DFT results

Compound, System, Method, Remark, "Initial-state average ICOHP of the back bonds to Mg left unbroken, for surface O that gains 1 added H neighbours [eV]", Mean ICOHP of remaining oxygen–magnesium back bonds after the modification at surface O attached to 1 added H [eV]
"HBr-adsorbed MgO(100) (surface density 8.5 HBr nm⁻², no preadsorbed species)", 1.41 nm^2 surface supercell, r2SCAN+rVV10, "a rebuilt layer, which a real surface needn't reach; from a provisional projection", -1.46, -1.20